r2SCAN+U gives olivine-type lithium cobalt arsenate a ΔE_f of -1.71 eV atom⁻¹.

r2SCAN predicts that Hf3ZrN (Cm) has a volume per atom of 18.8 A^3/atom.